DFT results

Tl4GeSnF12 in P-3m1 by LDA -> density 7.615 g/cm³, mean distance to the nearest neighbour 2.093 Å, lattice constant a 5.796 Å, lattice constant c 9.271 Å, mean distance from the Ge site to its 6 nearest neighbours 1.804 Å